Calculated properties

Compound, Space group, Theory, Result
sodium nickel silicide (Na4Ni2Si19), "P4232, No. 208", HSE06, calculated bandgap energy 0.0 eV
lithium nickel titanium oxide (Li3Ni7TiO11), "P1, No. 1", r2SCAN, calculated smallest direct gap 0.52 eV
Hg5Bi2, R-3m, r2SCAN+rVV10, magnetic moment per atom 0.0 μB per atom
Hf3TiB2C3, "P3m1, No. 156", r2SCAN, "line resistivity at 8 nm linewidth and 300 K (square cross-section, r2SCAN) 52.3 uOhm cm"